Computed values

r2SCAN, static, by perturbation theory run on Na₂BeTiO₄ [I4̄] finished: powder average of the second-order non-linear coefficient d at zero frequency = 3.65 pm/V, max. static d_eff (all polarizations parallel) = 4.99 pm/V
r2SCAN, static, by perturbation theory run on PbHB₂O₄F [P1] finished: powder average of the second-order non-linear coefficient d at zero frequency = 3.10 pm/V, max. static d_eff (all polarizations parallel) = 6.13 pm/V
r2SCAN, static, by perturbation theory run on TiP₂Se₂S₄ [Fdd2] finished: powder average of the second-order non-linear coefficient d at zero frequency = 33.22 pm/V, max. static d_eff (all polarizations parallel) = 54.06 pm/V
r2SCAN, static, by perturbation theory run on CsPb(CO₃)F [P6̄m2] finished: powder average of the second-order non-linear coefficient d at zero frequency = 5.57 pm/V, max. static d_eff (all polarizations parallel) = 8.07 pm/V
r2SCAN, static, by perturbation theory run on HBO₂ [P1] finished: powder average of the second-order non-linear coefficient d at zero frequency = 1.14 pm/V, max. static d_eff (all polarizations parallel) = 2.08 pm/V
r2SCAN, static, by perturbation theory run on La₃Ga₅SiO₁₄ [P3] finished: powder average of the second-order non-linear coefficient d at zero frequency = 1.55 pm/V, max. static d_eff (all polarizations parallel) = 2.22 pm/V
r2SCAN, static, by perturbation theory run on RbNbB₂O₆ [Pmn2₁] finished: powder average of the second-order non-linear coefficient d at zero frequency = 0.71 pm/V, max. static d_eff (all polarizations parallel) = 1.09 pm/V
r2SCAN, static, by perturbation theory run on RhAsS [Pca2₁] finished: powder average of the second-order non-linear coefficient d at zero frequency = 8.75 pm/V, max. static d_eff (all polarizations parallel) = 15.62 pm/V